DFT results

| compound | case | theory | remark | result |
|---|---|---|---|---|
| bare ($\bar{1}$11) surface of monoclinic ZrO$_2$ | Co atom (in C12H10Co2O6; bonded to 4 C and Co, and to O of the surface) of reacted dicobalt hexacarbonyl tert-butylacetylene (rearranged), coverage 0.75 per nm² | r2SCAN+rVV10 | other products may be lower | shortest Co–C bond 1.74 Å; longest Co–C bond length 1.99 Å; d(Co–Co) 2.46 Å; distance from adsorbate Co to the bonded surface O atom 1.95 Å; height above the topmost non-hydrogen atom of the adsorbate-free surface 1.8 Å |
| Cu(111) (clean surface) | Co atom (in C11H10Co2O5; bonded to 4 C, and to 3 Cu of the surface) of the adsorbed product of the step CCTBA → CO* + C11H10Co2O5* (CCTBA dissociates at its Co-C bond), coverage 1.14 per nm² | r2SCAN+rVV10 | the product may have lower forms | shortest Co–C bond 1.76 Å; longest Co–C bond length 1.93 Å; minimum Co–Cu bond distance to the substrate 2.48 Å; largest Co(adsorbate)–Cu(surface) bond distance 2.55 Å; height above the topmost non-hydrogen atom of the adsorbate-free surface 2.1 Å |